Relaxed structures from a DFT study of P on Ga's site at the As core of the 30° Shockley partial in GaAs (F-43m)

They can include metastable forms and reference structures, such as a clean host or a free molecule. Learned potentials proposed many of the starting structures, and made any amorphous part.

The defect in the dipole's cell (As288Ga287P, charge -2), relaxed in r2SCAN:
576
Lattice="21.4436 -19.6645 0.9696 20.3312 19.6645 -0.8532 0 0 16.0337" pbc="T T T"
As 12.499 9.422 -0.36
Ga 28.724 10.24 -0.286
As 17.185 6.131 -0.183
As 24.148 6.124 -0.152
Ga 19.505 6.943 -0.15
Ga 26.455 6.942 -0.205
As 19.49 9.399 -0.164
As 26.427 9.392 -0.209
Ga 14.83 10.224 -0.233
Ga 21.808 10.219 -0.158
As 14.861 12.684 -0.205
Ga 24.141 13.505 -0.155
As 21.904 2.852 -0.07
Ga 17.232 3.675 -0.114
Ga 24.21 3.672 -0.097
As 21.825 12.676 -0.124
Ga 17.194 13.494 -0.132
As 24.202 15.966 -0.081
Ga 22.013 0.4 0.047
As 17.265 15.948 -0.048
Ga 19.601 16.78 -0.024
As 12.837 -0.438 0.13
Ga 15.106 0.404 0.057
Ga 26.857 -2.855 0.238
P 8.578 0.4 0.226
Ga 12.935 -2.886 0.288
As 29.295 -6.929 0.403
As 31.644 -3.58 0.395
Ga 10.699 -6.204 0.458
Ga 31.624 -6.062 0.495
As 10.677 -3.78 0.461
As 8.386 -6.993 0.598
Ga 6.207 -2.885 0.697
Ga 4.122 0.491 0.848
Ga 34.003 -2.805 0.86
As 6.442 -0.405 0.951
As 41.242 -0.422 1.093
Ga 38.952 0.413 1.16
As 4.284 2.925 1.184
Ga 6.668 3.696 1.221
As 34.166 -0.363 1.279
As 6.651 6.156 1.381
Ga 34.493 3.747 1.505
As 34.53 6.188 1.535
Ga 8.989 6.943 1.552
Ga 11.33 10.263 1.617
As 11.373 2.802 1.671
As 32.192 2.994 1.673
As 13.674 6.121 1.721
Ga 29.908 6.999 1.671
As 29.89 9.437 1.693
Ga 13.69 3.653 1.798
Ga 27.675 3.68 1.849
As 27.62 6.135 1.79
Ga 16 6.939 1.806
As 15.998 9.401 1.784
As 22.955 9.385 1.843
Ga 18.324 10.216 1.837
Ga 25.265 10.198 1.805
As 25.256 12.644 1.838
As 18.417 2.854 1.911
As 25.377 2.857 1.91
Ga 20.729 3.668 1.92
As 20.67 6.121 1.862
Ga 22.983 6.934 1.853
As 18.349 12.675 1.873
Ga 20.673 13.499 1.889
Ga 23.068 16.798 1.938
As 23.211 -0.418 2.049
As 30.041 -0.406 1.952
Ga 25.512 0.404 2.009
As 20.74 15.956 1.97
As 16.241 -0.415 2.1
Ga 11.656 0.378 2.111
Ga 18.541 0.404 2.063
As 18.743 -16.787 2.207
Ga 21.061 -15.963 2.17
As 21.037 -3.685 2.191
Ga 16.383 -2.865 2.215
Ga 23.349 -2.869 2.193
As 9.489 -0.686 2.212
As 21.116 -13.505 2.251
Ga 16.502 -12.669 2.311
Ga 23.441 -12.688 2.257
As 16.503 -10.219 2.334
As 23.454 -10.228 2.29
Ga 18.813 -9.406 2.291
Ga 25.779 -9.412 2.336
As 18.787 -6.953 2.274
As 25.767 -6.953 2.309
Ga 14.143 -6.147 2.349
Ga 21.098 -6.138 2.259
As 14.091 -3.697 2.297
As 28.05 -3.674 2.285
Ga 30.372 -2.818 2.32
Ga 28.092 -6.131 2.379
Ga 32.17 0.654 2.373
As 30.453 -10.244 2.487
Ga 11.868 -9.417 2.455
As 11.843 -6.972 2.472
As 32.796 -6.925 2.536
Ga 9.548 -3.065 2.523
Ga 7.228 -6.217 2.632
As 7.238 -3.787 2.699
Ga 35.138 -6.144 2.757
As 35.196 -3.687 2.842
Ga 37.556 -2.888 2.934
As 2.964 -0.399 2.884
Ga 0.64 0.415 2.991
As 37.796 -0.434 3.141
Ga 7.479 0.393 3.101
Ga 35.513 0.367 3.243
As 7.775 2.844 3.304
As 35.623 2.856 3.458
Ga 10.15 3.574 3.619
As 10.157 6.071 3.596
Ga 33.378 6.996 3.554
As 12.492 9.407 3.65
Ga 31.084 3.847 3.687
As 31.05 6.26 3.677
Ga 12.481 6.927 3.699
Ga 28.736 10.214 3.724
As 14.907 2.843 3.843
As 28.839 2.862 3.84
As 17.179 6.121 3.826
Ga 26.46 6.945 3.801
As 19.484 9.391 3.844
As 26.429 9.393 3.799
Ga 14.823 10.221 3.776
As 14.85 12.686 3.805
As 21.907 2.853 3.933
Ga 17.229 3.664 3.894
Ga 24.21 3.669 3.909
As 24.153 6.122 3.854
Ga 19.5 6.935 3.859
Ga 21.802 10.208 3.851
As 21.813 12.664 3.886
Ga 17.184 13.493 3.879
Ga 24.127 13.484 3.859
As 24.167 15.941 3.934
Ga 22.044 0.402 4.04
Ga 28.91 0.382 3.977
As 17.247 15.949 3.969
Ga 19.581 16.782 3.985
As 19.749 -0.418 4.058
As 26.624 -0.42 4.056
Ga 15.044 0.395 4.096
As 22.212 -16.784 4.165
Ga 17.588 -15.966 4.228
Ga 24.545 -15.958 4.17
As 17.566 -3.689 4.213
As 24.527 -3.689 4.221
Ga 19.866 -2.869 4.184
As 12.732 -0.443 4.202
As 17.645 -13.506 4.297
As 24.597 -13.497 4.266
Ga 19.958 -12.687 4.262
Ga 26.93 -12.681 4.337
As 19.969 -10.229 4.292
Ga 15.347 -9.41 4.348
Ga 22.286 -9.412 4.29
As 15.321 -6.963 4.335
As 22.265 -6.956 4.272
Ga 17.624 -6.14 4.278
Ga 24.585 -6.143 4.297
Ga 12.935 -2.89 4.311
Ga 26.845 -2.864 4.254
As 13.044 -10.234 4.427
As 26.952 -10.216 4.358
As 29.297 -6.926 4.411
As 31.659 -3.578 4.399
Ga 29.286 -9.401 4.463
Ga 10.692 -6.189 4.517
Ga 31.629 -6.062 4.501
As 8.39 -7.012 4.615
As 10.664 -3.741 4.564
Ga 6.157 -2.928 4.751
Ga 34.041 -2.843 4.851
Ga 32.254 0.65 4.857
As 6.305 -0.469 5.013
Ga 4.035 0.424 4.965
As 41.2 -0.418 5.092
Ga 38.9 0.413 5.181
As 4.247 2.881 5.211
As 34.377 -0.43 5.271
Ga 6.6 3.691 5.288
As 6.641 6.151 5.386
Ga 34.512 3.753 5.48
As 34.536 6.193 5.538
As 32.229 2.974 5.636
Ga 8.986 6.928 5.563
Ga 11.325 10.257 5.626
As 11.372 2.774 5.723
As 13.667 6.106 5.735
Ga 29.903 6.996 5.711
As 29.893 9.427 5.716
Ga 13.707 3.637 5.817
Ga 27.666 3.681 5.828
As 27.614 6.134 5.799
Ga 15.996 6.93 5.814
As 15.991 9.391 5.791
Ga 18.317 10.205 5.845
Ga 25.267 10.195 5.815
As 30.24 -0.348 5.947
As 18.427 2.854 5.916
As 25.37 2.855 5.919
Ga 20.736 3.669 5.927
As 20.674 6.121 5.868
Ga 22.986 6.933 5.858
As 22.956 9.384 5.851
As 25.257 12.642 5.851
As 18.339 12.662 5.879
Ga 20.659 13.485 5.898
Ga 18.585 0.404 6.045
Ga 25.476 0.402 6.045
As 20.711 15.94 5.975
Ga 23.028 16.778 5.958
As 16.3 -0.427 6.067
As 23.186 -0.421 6.071
As 18.729 -16.787 6.216
Ga 21.05 -15.962 6.181
As 21.035 -3.687 6.203
Ga 16.409 -2.878 6.216
Ga 23.344 -2.87 6.203
As 21.11 -13.503 6.259
Ga 16.507 -12.667 6.315
Ga 23.434 -12.682 6.271
As 16.504 -10.219 6.344
As 23.453 -10.222 6.3
Ga 18.813 -9.405 6.3
Ga 25.78 -9.404 6.349
As 18.786 -6.953 6.285
As 25.773 -6.943 6.319
Ga 21.096 -6.139 6.269
As 14.123 -3.718 6.291
As 28.073 -3.654 6.291
Ga 30.4 -2.781 6.319
Ga 11.608 0.364 6.271
Ga 14.165 -6.168 6.35
Ga 28.103 -6.116 6.387
As 30.448 -10.255 6.494
Ga 11.886 -9.47 6.452
As 11.882 -7.041 6.458
As 32.789 -6.93 6.546
Ga 7.234 -6.228 6.643
Ga 9.523 -3.021 6.646
As 7.227 -3.794 6.732
Ga 35.13 -6.146 6.775
As 35.177 -3.686 6.875
As 2.833 -0.42 6.927
Ga 37.53 -2.876 6.951
Ga 0.56 0.419 7.001
Ga 7.334 0.428 7.055
As 37.715 -0.415 7.18
As 9.505 -0.628 7.288
Ga 35.419 0.445 7.324
As 7.748 2.854 7.317
As 35.602 2.904 7.477
Ga 10.142 3.589 7.648
As 10.147 6.076 7.611
Ga 33.378 6.979 7.57
Ga 31.085 3.724 7.675
As 31.072 6.173 7.679
Ga 12.478 6.926 7.71
As 12.488 9.404 7.657
Ga 28.727 10.212 7.731
As 28.811 2.884 7.84
As 17.187 6.129 7.834
Ga 26.454 6.934 7.812
As 26.426 9.382 7.808
Ga 14.821 10.212 7.784
As 14.85 12.674 7.811
Ga 28.995 0.441 7.913
As 14.937 2.846 7.856
As 21.907 2.851 7.945
Ga 17.247 3.675 7.9
Ga 24.211 3.67 7.919
As 24.147 6.12 7.865
Ga 19.506 6.939 7.866
As 19.483 9.392 7.853
Ga 21.8 10.206 7.86
As 21.803 12.659 7.895
Ga 17.181 13.485 7.884
Ga 24.116 13.477 7.869
As 24.137 15.926 7.943
As 26.693 -0.407 8.034
As 17.242 15.94 7.967
Ga 19.57 16.775 7.995
As 19.728 -0.417 8.081
Ga 15.198 0.405 8.072
Ga 22.024 0.399 8.062
As 22.192 -16.784 8.177
Ga 17.584 -15.959 8.242
Ga 24.527 -15.959 8.193
As 17.566 -3.69 8.231
As 24.535 -3.678 8.227
Ga 19.865 -2.868 8.196
As 12.954 -0.466 8.159
As 17.641 -13.501 8.307
As 24.588 -13.499 8.276
Ga 19.955 -12.684 8.273
As 19.969 -10.226 8.301
Ga 22.286 -9.409 8.301
As 22.269 -6.952 8.28
Ga 17.622 -6.143 8.292
Ga 24.588 -6.133 8.304
Ga 12.983 -2.926 8.307
Ga 26.856 -2.854 8.254
Ga 26.925 -12.694 8.356
As 26.949 -10.226 8.367
Ga 15.342 -9.417 8.361
As 15.319 -6.968 8.354
As 29.293 -6.932 8.42
As 31.644 -3.581 8.412
As 13.039 -10.244 8.452
Ga 29.283 -9.409 8.472
Ga 10.734 -6.314 8.491
Ga 31.622 -6.064 8.512
As 10.756 -3.908 8.509
As 8.398 -7.027 8.618
Ga 6.107 -2.908 8.754
Ga 34.004 -2.804 8.876
As 6.133 -0.443 8.954
Ga 3.896 0.427 8.989
As 41.187 -0.426 9.11
Ga 38.914 0.413 9.171
As 4.221 2.875 9.227
As 34.173 -0.363 9.294
Ga 6.594 3.664 9.333
As 6.633 6.135 9.404
Ga 34.494 3.743 9.525
As 34.531 6.184 9.559
Ga 8.977 6.922 9.584
Ga 11.323 10.254 9.636
As 11.413 2.798 9.715
As 32.192 2.993 9.692
As 13.679 6.124 9.741
Ga 29.909 6.992 9.69
As 29.894 9.427 9.714
As 9.547 -0.628 9.836
Ga 13.725 3.662 9.82
As 27.62 6.133 9.808
Ga 16.005 6.94 9.823
As 15.994 9.399 9.802
Ga 25.269 10.201 9.821
As 18.427 2.856 9.928
As 25.376 2.857 9.928
Ga 20.736 3.67 9.937
Ga 27.675 3.678 9.867
As 20.675 6.123 9.878
Ga 22.987 6.936 9.869
As 22.959 9.386 9.859
Ga 18.319 10.21 9.855
As 25.264 12.646 9.852
As 18.334 12.666 9.89
Ga 20.654 13.485 9.909
As 30.043 -0.405 9.97
Ga 25.512 0.404 10.029
As 20.698 15.938 9.987
Ga 23.012 16.775 9.97
As 16.289 -0.418 10.121
As 23.211 -0.417 10.07
Ga 11.745 0.374 10.097
Ga 18.576 0.407 10.082
As 18.725 -16.788 10.224
Ga 21.04 -15.957 10.194
As 21.039 -3.684 10.213
Ga 16.407 -2.871 10.233
Ga 23.35 -2.868 10.212
As 21.106 -13.501 10.269
Ga 16.503 -12.671 10.33
Ga 23.43 -12.685 10.285
As 23.449 -10.225 10.308
Ga 18.813 -9.407 10.311
As 18.789 -6.954 10.296
As 25.763 -6.946 10.324
Ga 21.099 -6.137 10.278
As 14.122 -3.711 10.322
As 28.049 -3.673 10.302
Ga 30.372 -2.817 10.337
As 16.504 -10.221 10.356
Ga 25.773 -9.403 10.354
Ga 14.158 -6.161 10.367
Ga 28.091 -6.129 10.396
Ga 9.562 -3.021 10.445
Ga 32.175 0.652 10.392
As 30.445 -10.259 10.504
Ga 11.882 -9.453 10.482
As 11.871 -7.019 10.507
As 32.791 -6.932 10.552
Ga 7.24 -6.207 10.633
As 7.254 -3.78 10.691
Ga 35.133 -6.149 10.775
As 35.191 -3.691 10.861
Ga 7.415 0.33 10.924
Ga 37.549 -2.889 10.956
As 2.783 -0.431 10.97
Ga 0.525 0.42 11.036
As 37.793 -0.436 11.17
Ga 35.512 0.364 11.268
As 7.783 2.785 11.312
As 35.62 2.853 11.48
As 10.155 6.061 11.615
Ga 33.38 6.993 11.583
Ga 10.154 3.561 11.656
Ga 31.085 3.847 11.707
As 31.051 6.26 11.699
Ga 12.478 6.927 11.719
As 12.49 9.407 11.666
Ga 28.737 10.229 11.737
As 17.185 6.126 11.843
Ga 26.461 6.95 11.818
As 26.431 9.399 11.815
Ga 14.821 10.221 11.794
As 14.847 12.685 11.823
As 14.921 2.857 11.867
As 28.84 2.863 11.859
Ga 17.239 3.671 11.911
Ga 24.211 3.672 11.927
As 24.154 6.125 11.872
Ga 19.504 6.937 11.875
As 19.485 9.391 11.861
Ga 21.801 10.207 11.867
As 21.811 12.659 11.899
Ga 17.181 13.491 11.9
Ga 24.123 13.484 11.871
As 24.167 15.926 11.931
Ga 28.912 0.383 11.996
As 21.908 2.855 11.953
As 17.242 15.947 11.992
Ga 19.576 16.778 12.014
As 19.75 -0.415 12.091
As 26.625 -0.418 12.075
Ga 15.07 0.408 12.089
Ga 22.045 0.404 12.065
As 22.181 -16.784 12.185
Ga 24.522 -15.965 12.215
As 17.568 -3.687 12.242
As 24.527 -3.687 12.24
Ga 19.868 -2.867 12.207
As 12.777 -0.429 12.186
Ga 17.582 -15.965 12.25
As 17.643 -13.506 12.318
As 24.588 -13.501 12.286
Ga 19.955 -12.686 12.285
As 19.968 -10.227 12.312
Ga 22.284 -9.409 12.31
As 22.265 -6.954 12.291
Ga 17.625 -6.139 12.301
Ga 24.584 -6.14 12.316
Ga 12.93 -2.881 12.304
Ga 26.846 -2.862 12.272
Ga 26.921 -12.677 12.364
As 26.947 -10.212 12.368
Ga 15.348 -9.408 12.372
As 15.322 -6.961 12.365
As 29.296 -6.925 12.425
As 31.659 -3.578 12.416
As 13.047 -10.236 12.465
Ga 29.282 -9.401 12.478
Ga 10.684 -6.154 12.493
Ga 31.628 -6.062 12.518
As 10.651 -3.702 12.513
As 8.39 -6.996 12.625
Ga 6.121 -2.834 12.683
Ga 34.042 -2.844 12.872
Ga 4.135 0.355 12.892
Ga 32.257 0.649 12.877
As 6.409 -0.456 13.008
As 41.173 -0.423 13.157
Ga 38.884 0.412 13.226
As 4.253 2.84 13.205
As 34.38 -0.431 13.296
Ga 6.607 3.649 13.323
As 6.644 6.135 13.383
Ga 34.513 3.752 13.503
As 34.537 6.192 13.563
Ga 8.978 6.935 13.575
Ga 11.325 10.261 13.642
As 11.391 2.805 13.746
As 32.229 2.974 13.655
As 13.679 6.128 13.75
Ga 29.903 7.009 13.729
As 29.889 9.444 13.734
Ga 13.7 3.662 13.832
Ga 27.667 3.686 13.845
As 27.615 6.14 13.816
Ga 16.003 6.943 13.83
As 16 9.403 13.808
Ga 25.269 10.207 13.831
As 18.423 2.858 13.937
As 25.37 2.858 13.937
Ga 20.734 3.67 13.947
As 20.675 6.123 13.887
Ga 22.987 6.937 13.876
As 22.96 9.389 13.867
Ga 18.325 10.214 13.862
As 18.35 12.67 13.896
As 25.266 12.653 13.86
Ga 20.672 13.494 13.913
As 30.241 -0.348 13.964
As 20.742 15.949 13.991
Ga 23.069 16.79 13.965
As 16.268 -0.415 14.097
As 23.185 -0.42 14.094
Ga 18.562 0.407 14.071
Ga 25.476 0.404 14.065
As 18.724 -16.788 14.239
Ga 21.044 -15.962 14.206
As 21.033 -3.685 14.226
Ga 16.387 -2.867 14.233
Ga 23.344 -2.87 14.224
As 9.258 -0.466 14.188
Ga 11.552 0.358 14.191
As 21.11 -13.503 14.28
Ga 16.507 -12.666 14.337
Ga 23.433 -12.679 14.289
As 23.454 -10.22 14.316
Ga 18.813 -9.404 14.322
As 18.785 -6.951 14.308
As 25.775 -6.943 14.335
Ga 21.096 -6.138 14.289
As 14.096 -3.695 14.31
As 28.073 -3.654 14.307
Ga 30.4 -2.781 14.336
As 16.504 -10.216 14.367
Ga 25.781 -9.404 14.365
Ga 14.148 -6.145 14.367
Ga 28.104 -6.117 14.403
As 30.448 -10.25 14.505
Ga 11.873 -9.426 14.47
As 11.853 -6.986 14.469
As 32.79 -6.926 14.563
Ga 7.234 -6.179 14.65
Ga 9.5 -2.855 14.565
As 7.231 -3.751 14.669
Ga 35.131 -6.144 14.794
As 35.18 -3.685 14.896
As 2.925 -0.409 14.912
Ga 37.534 -2.876 14.976
Ga 0.632 0.416 15.021
As 37.714 -0.417 15.222
As 7.772 2.764 15.297
Ga 35.419 0.444 15.353
As 35.606 2.902 15.498
Ga 10.071 3.632 15.626
As 10.164 6.111 15.616
Ga 33.373 6.996 15.585
Ga 31.085 3.729 15.692
As 31.07 6.18 15.694
Ga 12.485 6.947 15.723
Ga 28.996 0.442 15.928
As 14.919 2.853 15.871
As 28.811 2.886 15.856
As 19.713 -0.415 16.102
As 26.695 -0.407 16.05
As 22.214 -16.784 16.188
Ga 24.552 -15.963 16.175
As 17.549 -3.683 16.248
As 24.537 -3.681 16.245
Ga 19.853 -2.866 16.214
Ga 17.587 -15.96 16.264
As 17.644 -13.502 16.327
As 24.601 -13.5 16.283
Ga 19.958 -12.685 16.292
As 19.972 -10.227 16.319
Ga 22.289 -9.409 16.318
As 22.271 -6.952 16.298
Ga 17.612 -6.136 16.309
Ga 24.591 -6.136 16.322
Ga 26.94 -12.697 16.353
As 26.954 -10.227 16.379
Ga 15.336 -9.406 16.378
As 15.306 -6.955 16.369
As 13.029 -10.221 16.465
Ga 29.286 -9.406 16.485
